First-principles data

Calculations on Ca2HfO4 (Pbca) with r2SCAN meta-GGA yield a mean Bader basin volume (Ca) of 12.3 Å³, a mean Bader basin volume (Hf) of 9.8 Å³ and a mean Bader basin volume (O) of 15.4 Å³.
Calculations on ZnCoF6 (R-3) with r²SCAN+U yield a mean Bader basin volume (Zn) of 8.3 Å³, a mean Bader basin volume (Co) of 6.2 Å³ and a mean Bader basin volume (F) of 12.6 Å³.
With r2SCAN meta-GGA, we obtain for YMn4Ga4Al4 (I4/mmm) a mean Bader basin volume (Y) of 15.5 Å³, a mean Bader basin volume (Mn) of 15.7 Å³, a mean Bader basin volume (Ga) of 18.4 Å³ and a mean Bader basin volume (Al) of 12.7 Å³.
With r2SCAN meta-GGA, we obtain for pyrochlore Gd2Pd2O7 a mean Bader basin volume (Gd) of 13.8 Å³, a mean Bader basin volume (Pd) of 11.4 Å³ and a mean Bader basin volume (O) of 11.9 Å³.
With r2SCAN meta-GGA, we obtain for Mg3ZnIn (#12) a mean Bader basin volume (Mg) of 8.6 Å³, a mean Bader basin volume (Zn) of 36.9 Å³ and a mean Bader basin volume (In) of 40.7 Å³.
Calculations on La6CuZn5 (#71) with r2SCAN meta-GGA yield a mean Bader basin volume (La) of 25.5 Å³, a mean Bader basin volume (Cu) of 26.0 Å³ and a mean Bader basin volume (Zn) of 26.8 Å³.
With r2SCAN meta-GGA, we obtain for TiAuZn2 (#216) a mean Bader basin volume (Ti) of 10.5 Å³, a mean Bader basin volume (Au) of 22.7 Å³ and a mean Bader basin volume (Zn) of 14.1 Å³.
Calculations on SnP4O11 (P21/c) with r2SCAN meta-GGA yield a mean Bader basin volume (Sn) of 21.7 Å³, a mean Bader basin volume (P) of 3.0 Å³ and a mean Bader basin volume (O) of 17.4 Å³.
Calculations on Pb7SnTe8 (Fm-3m) with r²SCAN+rVV10 yield a mean Bader basin volume (Pb) of 27.6 Å³, a mean Bader basin volume (Sn) of 26.4 Å³ and a mean Bader basin volume (Te) of 40.3 Å³.
With r²SCAN+U+rVV10, we obtain for MoICl3 (Cc) a mean Bader basin volume (Mo) of 14.0 Å³, a mean Bader basin volume (I) of 38.1 Å³ and a mean Bader basin volume (Cl) of 27.8 Å³.
With r2SCAN meta-GGA, we obtain for ZnGaSn (#216) a mean Bader basin volume (Zn) of 16.5 Å³, a mean Bader basin volume (Ga) of 20.9 Å³ and a mean Bader basin volume (Sn) of 26.9 Å³.
Calculations on NiTiWO6 (#163) with r²SCAN+U yield a mean Bader basin volume (Ni) of 9.3 Å³, a mean Bader basin volume (Ti) of 6.7 Å³, a mean Bader basin volume (W) of 8.5 Å³ and a mean Bader basin volume (O) of 12.0 Å³.
Calculations on Dy3CuSnS7 (#173) with r2SCAN meta-GGA yield a mean Bader basin volume (Dy) of 15.9 Å³, a mean Bader basin volume (Cu) of 13.4 Å³, a mean Bader basin volume (Sn) of 16.1 Å³ and a mean Bader basin volume (S) of 25.4 Å³.
Calculations on AgBSe2 (#9) with r2SCAN meta-GGA yield a mean Bader basin volume (Ag) of 22.7 Å³, a mean Bader basin volume (B) of 9.1 Å³ and a mean Bader basin volume (Se) of 30.7 Å³.
Calculations on Zr6Ru7Ga16 (#225) with r2SCAN meta-GGA yield a mean Bader basin volume (Zr) of 15.5 Å³, a mean Bader basin volume (Ru) of 19.1 Å³ and a mean Bader basin volume (Ga) of 15.1 Å³.
Calculations on CaMg2Au8 (C2/m) with r2SCAN meta-GGA yield a mean Bader basin volume (Ca) of 11.7 Å³, a mean Bader basin volume (Mg) of 5.6 Å³ and a mean Bader basin volume (Au) of 22.1 Å³.
With r2SCAN meta-GGA, we obtain for CuSb3(PO4)6 (#146) a mean Bader basin volume (Cu) of 7.3 Å³, a mean Bader basin volume (Sb) of 8.4 Å³, a mean Bader basin volume (P) of 2.8 Å³ and a mean Bader basin volume (O) of 15.5 Å³.
With r²SCAN+rVV10, we obtain for C16H11NOS (#9) a mean Bader basin volume (C) of 10.5 Å³, a mean Bader basin volume (H) of 6.5 Å³, a mean Bader basin volume (O) of 17.1 Å³, a mean Bader basin volume (N) of 15.2 Å³ and a mean Bader basin volume (S) of 25.2 Å³.
Calculations on SmCuPb (P63mc) with r2SCAN meta-GGA yield a mean Bader basin volume (Sm) of 20.0 Å³, a mean Bader basin volume (Cu) of 18.8 Å³ and a mean Bader basin volume (Pb) of 31.1 Å³.
Calculations on Sr3Fe2Cu2As4 (#13) with r2SCAN meta-GGA yield a mean Bader basin volume (Sr) of 18.8 Å³, a mean Bader basin volume (Fe) of 15.0 Å³, a mean Bader basin volume (Cu) of 17.7 Å³ and a mean Bader basin volume (As) of 29.7 Å³.
Calculations on Li2TlSbCl6 (#148) with r²SCAN+rVV10 yield a mean Bader basin volume (Li) of 3.7 Å³, a mean Bader basin volume (Tl) of 33.0 Å³, a mean Bader basin volume (Sb) of 18.3 Å³ and a mean Bader basin volume (Cl) of 31.7 Å³.
With r2SCAN meta-GGA, we obtain for Y5AgGa2 (#140) a mean Bader basin volume (Y) of 20.4 Å³, a mean Bader basin volume (Ag) of 43.3 Å³ and a mean Bader basin volume (Ga) of 32.5 Å³.
Calculations on Y2Be2FeSi2O10 (#14) with r²SCAN+U yield a mean Bader basin volume (Y) of 12.4 Å³, a mean Bader basin volume (Be) of 1.3 Å³, a mean Bader basin volume (Fe) of 10.0 Å³, a mean Bader basin volume (Si) of 2.7 Å³ and a mean Bader basin volume (O) of 13.4 Å³.
Calculations on YMg2 (Pnma) with r2SCAN meta-GGA yield a mean Bader basin volume (Y) of 24.0 Å³ and a mean Bader basin volume (Mg) of 26.7 Å³.
With r2SCAN meta-GGA, we obtain for LaIrIn4Ga (#123) a mean Bader basin volume (La) of 22.6 Å³, a mean Bader basin volume (Ir) of 24.9 Å³, a mean Bader basin volume (In) of 23.0 Å³ and a mean Bader basin volume (Ga) of 24.6 Å³.
Calculations on Ni15ZnGe4 (P4/mmm) with r2SCAN meta-GGA yield a mean Bader basin volume (Ni) of 10.7 Å³, a mean Bader basin volume (Zn) of 10.4 Å³ and a mean Bader basin volume (Ge) of 12.3 Å³.
Calculations on Rh4Pd5Si4 (I4/m) with r2SCAN meta-GGA yield a mean Bader basin volume (Rh) of 15.4 Å³, a mean Bader basin volume (Pd) of 15.6 Å³ and a mean Bader basin volume (Si) of 10.1 Å³.
Calculations on La2RuGa12 (P4/nbm) with r2SCAN meta-GGA yield a mean Bader basin volume (La) of 22.9 Å³, a mean Bader basin volume (Ru) of 20.1 Å³ and a mean Bader basin volume (Ga) of 19.0 Å³.
With r2SCAN meta-GGA, we obtain for Zr6InBi2 (P-62m) a mean Bader basin volume (Zr) of 19.7 Å³, a mean Bader basin volume (In) of 28.0 Å³ and a mean Bader basin volume (Bi) of 33.6 Å³.
Calculations on Ba3Pt3Zn (Cmcm) with r2SCAN meta-GGA yield a mean Bader basin volume (Ba) of 27.5 Å³, a mean Bader basin volume (Pt) of 29.4 Å³ and a mean Bader basin volume (Zn) of 19.6 Å³.
With r2SCAN meta-GGA, we obtain for Pd4Au3Sb (#139) a mean Bader basin volume (Pd) of 15.5 Å³, a mean Bader basin volume (Au) of 17.9 Å³ and a mean Bader basin volume (Sb) of 17.2 Å³.
Calculations on Rb3Pa2USe6 (#12) with r²SCAN+rVV10 yield a mean Bader basin volume (Rb) of 27.8 Å³, a mean Bader basin volume (Pa) of 22.8 Å³, a mean Bader basin volume (U) of 23.1 Å³ and a mean Bader basin volume (Se) of 35.9 Å³.